Computed values

Within ωB97M(2)//PBE0-D3(BJ), the gas-phase reaction WCl2 → WCl + Cl (remark: a ground state's spin is unsure) is found to have a bond strength as the dissociation enthalpy at T = 298 K of 443.5 kJ mol⁻¹. Within PBE0-D3(BJ), the gas-phase reaction SiMe2(OMe)2 → SiMe2(OMe) + OMe (remark: not checked against measurements) is found to have a bond strength as the dissociation enthalpy at T = 298 K of 472.9 kJ mol⁻¹ and a ΔS of reaction at T = 298 K and p = 1 bar of 182 J/(mol K). the gas-phase reaction Ti(NH2)(OMe)3 → Ti(OMe)3 + NH2 was studied in ωB97M(2)//PBE0-D3(BJ) (remark: not checked against measurements), where its bond strength as the dissociation enthalpy at T = 298 K equals 338.6 kJ mol⁻¹. the gas-phase reaction AuCl(C2Me2) → AuCl + butyne (C2Me2: 2-butyne, butyne: 2-butyne) was studied in PBE0-D3(BJ) (remark: this method missed its lab check), where its bond strength as the dissociation enthalpy at T = 298 K equals 204.9 kJ mol⁻¹ and its ΔS of reaction at T = 298 K and p = 1 bar equals 147 J/(mol K). the gas-phase reaction NbO(NMe2)3 → NbO(NMe2)2 + NMe2 was studied in PBE0-D3(BJ) (remark: not checked against measurements), where its bond strength as the dissociation enthalpy at T = 298 K equals 336.8 kJ mol⁻¹ and its ΔS of reaction at T = 298 K and p = 1 bar equals 193 J/(mol K). Within CCSD(T)//PBE0-D3(BJ), the gas-phase reaction SnMe3(Me-amd) → SnMe2(Me-amd) + Me (Me-amd: N,N'-dimethylacetamidinato) is found to have a bond strength as the dissociation enthalpy at T = 298 K of 287.7 kJ mol⁻¹. Within CCSD(T)//PBE0-D3(BJ), the gas-phase reaction SnH3(OH) → SnH2(OH) + H is found to have a bond strength as the dissociation enthalpy at T = 298 K of 314.1 kJ mol⁻¹. Within PBE0-D3(BJ), the gas-phase reaction InMe(NMe2)2 → InMe(NMe2) + NMe2 (remark: not checked against measurements) is found to have a bond strength as the dissociation enthalpy at T = 298 K of 226.5 kJ mol⁻¹ and a ΔS of reaction at T = 298 K and p = 1 bar of 179 J/(mol K). Within ωB97M(2)//PBE0-D3(BJ), the gas-phase reaction Sn(iPr)Cl3 → SnCl3 + iPr is found to have a bond strength as the dissociation enthalpy at T = 298 K of 272.2 kJ mol⁻¹. the gas-phase reaction GaEt3(AsH3) → GaEt3 + AsH3 was studied in PBE0-D3(BJ) (remark: this method missed its lab check), where its bond strength as the dissociation enthalpy at T = 298 K equals 30.3 kJ mol⁻¹ and its ΔS of reaction at T = 298 K and p = 1 bar equals 137 J/(mol K). the gas-phase reaction SiH2(NCMe) → SiH2 + MeCN (NCMe: acetonitrile) was studied in ωB97M-V//PBE0-D3(BJ) (remark: not checked against measurements), where its bond strength as the dissociation enthalpy at T = 298 K equals 83.4 kJ mol⁻¹, its Gibbs free energy change of the reaction at 298 K and 1 bar equals 45 kJ mol⁻¹, its Gibbs free energy change of the reaction at 500 K and 1 bar equals 18 kJ mol⁻¹ and its Gibbs free energy change of the reaction at 700 K and 1 bar equals -9 kJ mol⁻¹. Within ωB97M-V//PBE0-D3(BJ), the gas-phase reaction WCl4(NH2)2 → WCl3(NH2)2 + Cl is found to have a bond strength as the dissociation enthalpy at T = 298 K of 186.4 kJ mol⁻¹, a Gibbs free energy change of the reaction at 298 K and 1 bar of 143 kJ mol⁻¹, a Gibbs free energy change of the reaction at 500 K and 1 bar of 112 kJ mol⁻¹ and a Gibbs free energy change of the reaction at 700 K and 1 bar of 81 kJ mol⁻¹.